Formula & System & Method & Remark & Energy of the transition state relative to the gas-phase reactant [eV] \\
\hline
elementary step SiH$_2$F$_2$* + * → SiH$_2$F* + F* on Rh(211) & - & r2SCAN+rVV10//rev-vdW-DF2 & the same calculation in rev-vdW-DF2 missed its lab check; it probably has a faster way to split; only an estimate, as no saddle converged; the slab's lower magnetic state isn't used; a reactant or product has no intact minimum & -1.49 \\
reaction Ru(C6H6)(chd)* → Ru(cyclo[CCHCHCHCHCH])(chd)* + H* on Ru(0001) precovered with 7.5 H per nm² & 1.59 nm² cell, chd: 1,3-cyclohexadiene & rev-vdW-DF2 & this method missed its lab check on clean surfaces' barriers; any barrier to entering the layer is left out & -0.78 \\